formula  system  method  remark  result
antiferrodistortive strontium titanium trioxide  Ag_Ti center, charge 0, spin 1/2, about C1 symmetry, nucleus: O with 1 Ti at 1.87 Å, 1 Ag at 2.10 Å and 3 Sr at 2.57 to 2.78 Å, 2.1 Å from the atom with the most spin  DD-PBE0 on HSE06 geometries  this charge is never the stable one; some of the distortion may be the host's own  ¹⁷O Fermi contact term -80.1 MHz; axial component of the ¹⁷O hyperfine tensor, (A∥ − A_iso)/2 -34.0 MHz; C_Q(¹⁷O) -4.99 MHz; local spin population from Voronoi analysis 0.208 electrons
transition state for diffusion of B into the stepped Ru(10-15) surface  1.0 B atoms/nm², between its most stable site on the surface and that up to 2.15 Å deep  rev-vdW-DF2  the highest saddle may be that of a move along the surface; the saddle leads to a state with a displaced host atom  maximum host-atom displacement 1.49 angstrom; deformation energy E_def of the host lattice 2.43 eV
θ-CuAl2 with Zr substituted on Cu sites at the (112)[1-10] symmetric tilt grain boundary  substituting on the most open Cu site, one solute atom per 0.83 nm²  r2SCAN  not checked against measurements  segregation energy E_seg (zero: solute substituting in bulk CuAl2, negative: bound) -1.63 eV
surface reaction SiHN(C(CH3)(NCH3))(CH3)(ads) → SiN(C(CH3)(NCH3))(CH3)(ads) + H(ads) on CoSi2(110) (Co/Si termination)  -  r²SCAN+rVV10//rev-vdW-DF2  the same calculation in rev-vdW-DF2 missed its lab check  energy barrier for the surface reaction from the adsorbed initial state 0.77 eV